According to r²SCAN, Sc2AuSe (R-3m) has an average Sc Bader charge of 1.66 e, an average Au Bader charge of -1.86 e and an average Se Bader charge of -1.45 e.
At the r²SCAN level, V5Ga2C3 (R-3m) shows an average V Bader charge of 1.29 e, an average Ga Bader charge of -0.62 e and an average C Bader charge of -1.73 e.
At the r²SCAN level, YRh2Pt (R-3m) shows a DOS at EF of 0.45 per eV per atom.
At the r²SCAN level, Ca5Ge5Si2 (C2/m) shows an imaginary part of the dielectric constant due to interband transitions at 0.5 eV of 23, an imaginary part of the dielectric constant due to interband transitions at 0.75 eV of 22, an imaginary part of the dielectric constant due to interband transitions at 1 eV of 21, an imaginary part of the dielectric constant due to interband transitions at 1.25 eV of 17, an imaginary part of the dielectric constant due to interband transitions at 1.5 eV of 16 and an imaginary part of the dielectric constant due to interband transitions at 2 eV of 19.
According to r²SCAN, Ca5In2N4 (Cmce) has a mean Bader basin volume V_Bader of Ca of 14.8 Å³, a mean Bader basin volume V_Bader of In of 25.4 Å³ and a mean Bader basin volume V_Bader of N of 19.8 Å³.
At the r²SCAN level, Sr2PdZn4Si3 (P-4m2) shows a DOS at EF of 0.34 per eV per atom.
According to r2SCAN+rVV10, ordered MoTe1.5Se0.5 (P-6m2) has a number of 4d electrons per molybdenum atom in filled states of 5.4, a centroid of the occupied Mo 4d PDOS (E_VBM = 0) of -2.46 eV, a number of 5s electrons per tellurium atom in filled states of 1.8, a centroid of the occupied Te 5s PDOS (E_VBM = 0) of -11.28 eV, a number of 5p electrons per tellurium atom in filled states of 4.1 and a centroid of the occupied Te 5p PDOS (E_VBM = 0) of -3.07 eV.
At the HSE level, TlMnScS3 (Cmcm) shows a calculated min. direct gap of 2.50 eV and a calculated band-gap energy (incl. SOC) of 2.37 eV.
At the r²SCAN level, Zr2Rh (Cmcm) shows an average Zr Bader charge of 0.91 e and an average Rh Bader charge of -1.82 e.
At the r²SCAN level, TaV3Ga2 (C2/m) shows a DOS at EF of 0.51 per eV per atom.
At the r2SCAN+rVV10 level, Ba2HgSbP (P21/m) shows a hole effective mass along the b axis of 0.075 m0, a hole effective mass mh* at 8° from the (001) normal of 0.53 m0 and a mh at 8° to [100] of 0.99 m0.
At the r²SCAN level, BaNi2S3 (Cmcm) shows a principal component of the electric field gradient at the barium site of 6.62 ×10²¹ V/m², a Ba quadrupolar asymmetry parameter ηQ of 0.21, a magnitude of e²qQ/h at the Ba site of 37.8 MHz, a highest Ba NQR frequency of 19.0 MHz, a principal component of the electric field gradient at the nickel site of 4.22 ×10²¹ V/m² and a Ni quadrupolar asymmetry parameter ηQ of 0.13.
According to r2SCAN+rVV10, Nb5Te8 (P312) has a first-neighbor distance r(Nb–Te) of 2.78 Å.
At the r²SCAN level, Sc2Zn (Pnma) shows an enthalpy of formation of -0.29 eV per atom.
At the r2SCAN+U level, V5F11 (P21/c) shows a mean atomic volume of 14.4 A^3/atom.
At the r2SCAN+rVV10 level, La2YSb3 (Immm) shows a λ at the reflectance dip of 660 nm and a reflectance R(λ_dip) of 37 %.
According to r²SCAN, VCoNiZn (F-43m) has a first-neighbor distance r(Co–Zn) of 2.48 Å and a first-neighbor distance r(V–Ni) of 2.48 Å.
According to r²SCAN, La5Ru3Al2 (I213) has an imaginary part of the dielectric constant due to interband transitions at 0.5 eV of 53, an imaginary part of the dielectric constant due to interband transitions at 0.75 eV of 41, an imaginary part of the dielectric constant due to interband transitions at 1 eV of 27, an imaginary part of the dielectric constant due to interband transitions at 1.25 eV of 31, an imaginary part of the dielectric constant due to interband transitions at 1.5 eV of 29 and an imaginary part of the dielectric constant due to interband transitions at 2 eV of 27.
At the r²SCAN level, In7Ga4 (P-6m2) shows an unscreened plasma frequency of 5.94 eV, an RMS Fermi velocity of 8.68 ×10⁵ m/s, a ρλ of 13.1 ×10⁻¹⁶ Ω m², a smallest principal plasma frequency of 5.80 eV, a largest principal value of ωp of 6.19 eV and a ρλ product along the best axis of 11.7 ×10⁻¹⁶ Ω m².
At the r2SCAN+rVV10 level, Rb3Ce3ThSe8 (R-3m) shows a principal component of the electric field gradient at the rubidium site of -3.91 ×10²¹ V/m², a Rb quadrupolar asymmetry parameter ηQ of 0.37, a magnitude of e²qQ/h at the Rb site of 12.6 MHz, a highest Rb NQR frequency of 6.45 MHz, a principal component of the electric field gradient at the thorium site of 12.6 ×10²¹ V/m² and a Th quadrupolar asymmetry parameter ηQ of 0.00.
According to r²SCAN, Fe3Ni (Immm) has a σ_abs/V for a small spherical nanoparticle in water at λ = 400–700 nm of 17 μm²/μm³ and a σ_abs/V for a small spherical nanoparticle in water at λ = 700–1350 nm of 5.0 μm²/μm³.
According to r2SCAN+rVV10, Bi3SbSe3 (P21/m) has an effective mass of electrons of 0.22 m0.
At the r²SCAN level, Sc2Pt3Si5 (Ibam) shows an imaginary part of the dielectric constant due to interband transitions at 3 eV of 17 and an imaginary part of the dielectric constant due to interband transitions at 5 eV of 9.0.
At the r²SCAN level, LuCuSi (P63/mmc) shows an average Lu Bader charge of 1.68 e, an average Cu Bader charge of -0.65 e and an average Si Bader charge of -1.03 e.
According to r2SCAN+rVV10, MgMn2Te4 (Fd-3m) has a first-neighbor distance r(Mg–Te) of 2.75 Å and a first-neighbor distance r(Mn–Te) of 2.81 Å.
According to HSE, K3Hg2Cl2F5 (I4/mmm) has a calculated min. direct gap of 4.10 eV, a calculated band-gap energy (incl. SOC) of 2.93 eV and a calculated min. direct gap (incl. SOC) of 4.03 eV.
At the HSE level, BaSm2Sc2O7 (P42/mnm) (remark: 4f levels left out) shows a calculated min. direct gap of 5.29 eV.
At the r²SCAN level, Ti2Rh3Ge (Cmmm) shows a L* of 77, a CIE a* of 0.00, a colour coordinate b* of -3 and a chroma in the CIE L*a*b* colour space of 3.
At the r²SCAN level, Hf6Fe5Cu (Immm) shows a number of 5d electrons per hafnium atom in filled states of 3.2, a centroid of the occupied Hf 5d PDOS (EF = 0) of -2.35 eV, a number of 3d electrons per iron atom in filled states of 6.9, a centroid of the occupied Fe 3d PDOS (EF = 0) of -1.62 eV, a number of 3d electrons per copper atom in filled states of 9.6 and a centroid of the occupied Cu 3d PDOS (EF = 0) of -3.67 eV.
According to r2SCAN+rVV10, C11H18EuI2N4O3 (P-1) has a number of 4f electrons per europium atom in filled states of 6.7, a centroid of the occupied Eu 4f PDOS (E_VBM = 0) of -0.34 eV, a number of 2p electrons per carbon atom in filled states of 2.5, a centroid of the occupied C 2p PDOS (E_VBM = 0) of -7.37 eV, a number of 2p electrons per oxygen atom in filled states of 4.5 and a centroid of the occupied O 2p PDOS (E_VBM = 0) of -6.53 eV.
At the r²SCAN level, Ba4SrInAl5 (P-6m2) shows an average Ba Bader charge of 1.04 e, an average Sr Bader charge of 1.25 e, an average In Bader charge of -2.13 e and an average Al Bader charge of -0.66 e.
At the r²SCAN level, ordered SrIn0.25Ga0.75 (Pmm2) shows an unscreened plasma frequency of 2.75 eV, an RMS Fermi velocity of 3.66 ×10⁵ m/s, a ρλ of 25.4 ×10⁻¹⁶ Ω m², a smallest principal plasma frequency of 1.18 eV, a largest principal value of ωp of 3.57 eV and a ρλ product along the best axis of 15.9 ×10⁻¹⁶ Ω m².